Calculated properties

a free-standing (100) film of 6 cation layers cut from β (C2/m) Ga2O3, indexed on a 12.2 × 3.0 × 5.8 Å cell, 2×1 cell, with 1 × (O replaced by 2 F) on each face per 35 Å² cell by r²SCAN+rVV10 (remark: not checked against measurements) → surface stress along the cell's 6.08 Å edge (positive if tensile) -0.30 N/m, surface stress perpendicular to the cell's 6.08 Å edge (positive if tensile) 0.31 N/m, magnitude of the shear surface stress along the cell's 6.08 Å edge 0.01 N/m